First-principles data

Sc2VAlO6 [R3]; SevenNet-l3i5 (machine-learned potential); lowest optical phonon at the zone centre (negative if imaginary) 14.93 cm⁻¹
C4H6O2Te2 [P-1]; r²SCAN+D4; lowest optical phonon at the zone centre (negative if imaginary) 36.68 cm⁻¹; mean electronic relative permittivity 4.098; long-wavelength refractive index (mean over directions) 2.024
Mg$_{3}$Gd$_{2}$Co$_{2}$ [C2/m]; MACE-MPA-0 (machine-learned potential); lowest optical phonon at the zone centre (negative if imaginary) 91.23 cm⁻¹
Bi4P3Se [Pm]; DFT (r2SCAN); lowest optical phonon at the zone centre (negative if imaginary) 42.80 cm⁻¹
TiWCo5CuAl4 [Pmmm]; MACE-MPA-0 (machine-learned potential); lowest optical phonon at the zone centre (negative if imaginary) -33.95 cm⁻¹
AgAuSrO$_{2}$ [C2/c]; DFT (LDA); lowest optical phonon at the zone centre (negative if imaginary) 33.99 cm⁻¹
antiperovskite La3InN [Pm-3m], +4.5% biaxial strain in the (001) plane; AM05; lowest optical phonon at the zone centre (negative if imaginary) 76.28 cm⁻¹
ZrAuSn [P-6m2]; PET-OMAD-S (machine-learned potential); lowest optical phonon at the zone centre (negative if imaginary) 39.39 cm⁻¹
MgPb$_{3}$Se$_{4}$ [P-43m]; PET-OMAD-S (machine-learned potential); lowest optical phonon at the zone centre (negative if imaginary) -25.24 cm⁻¹
ScHfIn [P4/nmm]; PET-MAD-S 1.6 (machine-learned potential); lowest optical phonon at the zone centre (negative if imaginary) 83.33 cm⁻¹
Cs$_{6}$H$_{4}$ClF [C2/m]; DFT-PBEsol; lowest optical phonon at the zone centre (negative if imaginary) 26.29 cm⁻¹; mean electronic relative permittivity 2.944; long-wavelength refractive index (mean over directions) 1.716
ScMnGa [P4/nmm]; DFT-PBEsol; lowest optical phonon at the zone centre (negative if imaginary) 114.6 cm⁻¹
B$_{7}$NAs$_{6}$ [I-4m2]; GFN1-xTB (tight binding); lowest optical phonon at the zone centre (negative if imaginary) -309.3 cm⁻¹
HfZrPtCo [F-43m]; MACE-MPA-0 (machine-learned potential); lowest optical phonon at the zone centre (negative if imaginary) -51.56 cm⁻¹
NiPt$_{4}$Ag$_{3}$ [P3m1]; MACE-MPA-0 (machine-learned potential); lowest optical phonon at the zone centre (negative if imaginary) 18.30 cm⁻¹
Ti$_{8}$Co$_{3}$Cu [C222]; PET-OMat-S (machine-learned potential); lowest optical phonon at the zone centre (negative if imaginary) 69.66 cm⁻¹
GeC [P63/mmc], -1.2% uniaxial strain along [0001]; rev-vdW-DF2; lowest optical phonon at the zone centre (negative if imaginary) -27.38 cm⁻¹
BaCu$_{4}$Sb$_{2}$ [R-3m]; PET-MAD-S 1.6 (machine-learned potential); lowest optical phonon at the zone centre (negative if imaginary) 10.60 cm⁻¹
Ni$_{2}$Mo$_{2}$AgCu$_{3}$ [P4mm]; PET-OMat-S (machine-learned potential); lowest optical phonon at the zone centre (negative if imaginary) 60.52 cm⁻¹
TaNiCo2 [P4/mmm]; EAM (force field); lowest optical phonon at the zone centre (negative if imaginary) 153.6 cm⁻¹
SbCr$_{2}$AlO$_{6}$ [R3]; DFT-PBEsol; lowest optical phonon at the zone centre (negative if imaginary) 129.2 cm⁻¹
Cs$_{3}$ErV$_{2}$O$_{8}$ [P-3m1]; PET-OMat-S (machine-learned potential); lowest optical phonon at the zone centre (negative if imaginary) 10.81 cm⁻¹
Mg$_{4}$STe$_{3}$ [P3m1]; GAM; lowest optical phonon at the zone centre (negative if imaginary) 34.15 cm⁻¹
UAs [P63/mmc]; DFT-PBEsol; lowest optical phonon at the zone centre (negative if imaginary) 38.90 cm⁻¹